Calculated properties

compound  symmetry  theory  result
tetragonal Sb2OS2  P4/nmm, #129  vdW-DF-cx  calculated band gap 0.3 eV
orthorhombic Zr4GaN2(130)  Cmcm, #63  r2SCAN  specific surface energy 1.7 J m⁻²